Si-I, substitutional silver, charge 0, spin 1/2, about Cs symmetry, nucleus: Si with 4 Si at 2.35 to 2.36 Å, 6.71 Å from the atom with the most spin, mean of 2 alike; HSE06 (remark: not the lowest state that a search found; not HSE06's ground state; may be spin-contaminated; sensitive to the k-mesh); net spin on the atom (in its Voronoi cell): 0.030 electrons; net s spin on the atom (in its PAW sphere): 0.002 electrons; net p spin on the atom (in its PAW sphere): 0.012 electrons; net d spin on the atom (in its PAW sphere): 0.001 electrons